Compound & Space group & System & Functional & Remark & Isotropic ¹⁷⁷Hf hyperfine coupling a [MHz] & Axial ¹⁷⁷Hf hyperfine coupling b (A∥ = a + 2b) [MHz] \\
\hline
monoclinic hafnia & P21/c, monoclinic & Ca-Li pair (Ca_Hf–Li_i), charge 0, spin 1/2, about C1 symmetry, nucleus: Hf with 7 O at 2.07 to 2.17 Å, 2.07 Å from the atom with the most spin & DFT-HSE06 & this charge is never the stable one; the isotropic part lacks core polarization & -22.1 & 0.88 \\